Q: What does r2SCAN+rVV10 give for the reaction SiH2(g) + Cl* → SiH2Cl* (insertion in a surface bond) at a surface Si atom on Cl-covered Si(111) (1.15 nm² cell) (remark: not checked against measurements; other bonds change too; the saddle covers only part of the step; the saddle may be that of another motion)?
A: The activation barrier (from an intermediate) is 2.28 eV.